vdW-DF3-opt1 predicts that CaPdCuGa2 (space group I-4m2) (at 10 GPa) has an average DOS within approximately ±0.2 eV of the Fermi level of 0.490 states/eV per atom.

BLYP predicts that orthorhombic ReV (space group Imma) (in the VCr lattice) has an average DOS within approximately ±0.2 eV of the Fermi level of 0.524 states/eV per atom and an average Fermi velocity of 6.569 10⁵ m/s.